First-principles data

## HPbOI [C2/m], neutral missing H atom, pure-element reservoirs, 32-atom supercell
optB88-vdW results
remark: doubtful: it includes the strain energy of another functional's geometry
formation energy: 2.40 eV

## CsUAuTe3(110) surface [Cmcm], t_film = 12.5 Å
DFT (r2SCAN) results
net magnetic moment: 0.33 μB per atom

## germanous oxide [Pmn2_1], atomically thin sheet, 1 monolayer
TASK results
electron affinity: 2.34 eV

## Ba2PdO3(001) surface [Immm], t_film = 13.2 Å
DFT (r2SCAN) results
mean distance to the nearest neighbour: 2.259 Å
distance between the film's outermost nuclei: 10.73 Å
shortest distance between two atoms: 2.045 Å

## Pt8CuAg [P4/m]
MACE-MPA-0 (machine-learned potential) results
volume: 15.4 Å³ per atom

## Y2MnIr4Si3 [P-4m2], Zr substituting for Y, 1 in 8
DFT (PBEsol) results
remark: not the ground state
density of states within about 0.4 eV of the Fermi level: 0.593 states/eV per atom
spin polarisation near the Fermi level: -7.24 %
net spin moment of the cell: 5.809 μB
largest spin moment on one atom: 1.708 μB

## BeCdSe2 [I-42d]
DFT (PBEsol) results
hole mass (harmonic mean over directions): 0.355 m_e

## SrCaNI [P63mc], Te substituting for I, 1 in 8
MVS results
remark: doubtful: the moment doesn't fit the electron count, so bands are partly filled on this k-mesh
calculated widest gap near the Fermi level: 2.521 eV
calculated gap between filled and empty levels: 0.000 eV

## K2CuNbSe4(010) surface [Fddd], t_film = 10.0 Å
DFT (r2SCAN) results
electron affinity: 3.66 eV

## InAl2P2As(010) surface [Cm], t_film = 8.0 Å
DFT (PBEsol) results
surface energy: 0.81 J/m²

## HfNbCoSi2(010) surface [C2/m], t_film = 3.8 Å
DFT (r2SCAN) results
work function: 4.46 eV

## B2 IrAl [Pm-3m]
AM05 results
density of states within about 0.4 eV of the Fermi level: 0.371 states/eV per atom

## SnGeS3 [P2_1/c]
r2SCAN+rVV10 results
mean spacing of the layers: 7.032 Å

## Ca2Ir3NiGe4 [C222], Sn substituting for Ge (site 1 of 3), 1 in 12
hybrid DFT (HSE06) results
density of states within about 0.4 eV of the Fermi level: 0.440 states/eV per atom

## α-pentatantalum trisilicide [I4/mcm], Fe atom occupying a Ta lattice site (site 3 of 3), doped with 10% iron
HISS results
density of states within about 0.4 eV of the Fermi level: 0.263 states/eV per atom
spin polarisation near the Fermi level: 4.22 %
net spin moment of the cell: 3.573 μB
largest spin moment on one atom: 3.349 μB

## Ca2MgAu3Al4 [C222], In substituting for Al (site 1 of 3), 1 in 12
OFR2 results
remark: doubtful: it includes the strain energy of another functional's geometry
substitution energy: 0.46 eV

## Cd2Zn2S3Se [Amm2], In substituting for Zn, 1 in 8
DFT-LDA results
remark: doubtful: it includes the strain energy of another functional's geometry
substitution energy: 1.22 eV

## Zr2SSe2Te [Cm], atomically thin sheet, 1 monolayer
HSE06+D3(BJ) results
calculated smallest direct gap: 0.656 eV

## Hf4SeS3Te4 [Cm]
MS1 results
remark: doubtful: it includes the strain energy of another functional's geometry
energy of mixing from HfSTe and HfSeTe in the P2/m structure: 0.340 meV/atom

## BaVAsO6(11-20) surface [P312], t_film = 7.5 Å
DFT (r2SCAN) results
electron affinity: 5.36 eV

## ordered Zr0.25Ti0.75Fe [P4/mmm], neutral Zr on the Fe site, 32-atom host supercell
DFT (r2SCAN) results
remark: doubtful: the result may have an error that comes from the set-up or the analysis
mean outward shift of the defect site's first shell of neighbours: 0.068 Å

## Mo3S2SeTe3 [Cm], Fe atom occupying a Mo lattice site (next to 1 S, 2 Se and 3 Te), 1/15 substitution
rVV10 results
substitution energy: 1.78 eV

## Ti4CuAl3 [R3m]
PET-OMAD-S (machine-learned potential) results
formation energy: -0.13 eV per atom

## Cs2CaSe2 [C2/c], As substituting for Se, 1 in 12
DFT (r2SCAN) results
remark: doubtful: two programs disagree under PBEsol
largest spin moment on one atom: 0.558 μB